C2H4Sb4 (P2_1/c), (010)-plane biaxial strain: +2%, cell clamped out of plane by rVV10 -> density of states within about 0.4 eV of the Fermi level 0.183 states/eV per atom, energy relative to the unstrained cell 2.706 meV/atom, mean in-plane stress, positive in tension 1.106 GPa
Fe8S4TeSe3 (I4mm), +3.6% strain applied along the [100] axis by rev-vdW-DF2 -> density of states within about 0.4 eV of the Fermi level 0.785 states/eV per atom, energy relative to the unstrained cell 5.473 meV/atom, uniaxial stress, positive in tension 3.025 GPa
Sn3Rh6SrAs (P-6m2) by LAK -> density of states within about 0.4 eV of the Fermi level 0.414 states/eV per atom
CuNpTe2 (P2_1/c) by DFT (LDA) -> density of states within about 0.4 eV of the Fermi level 1.854 states/eV per atom, spin polarisation near the Fermi level 97.79 %, largest spin moment on one atom 3.685 μB
Co3Ir3Al5Ge (Cmm2) by DFT (LDA) -> density of states within about 0.4 eV of the Fermi level 0.455 states/eV per atom, spin polarisation near the Fermi level 3.58 %, largest spin moment on one atom 0.368 μB
HfW2VO8 (C222), on the lattice of HfTi2VO8 by DFT (r2SCAN) -> density of states within about 0.4 eV of the Fermi level 0.505 states/eV per atom, spin polarisation near the Fermi level -0.71 %, largest spin moment on one atom 2.251 μB
Mn2LaSi2C (P4/mmm), moments aligned ferromagnetically by DFT-PBEsol -> density of states within about 0.4 eV of the Fermi level 0.714 states/eV per atom, spin polarisation near the Fermi level -7.37 %, largest spin moment on one atom 0.282 μB
Ga2Co3Mn (P-3m1), at p = 1.5 GPa by optB88-vdW -> density of states within about 0.4 eV of the Fermi level 0.636 states/eV per atom, spin polarisation near the Fermi level 39.02 %, largest spin moment on one atom 2.851 μB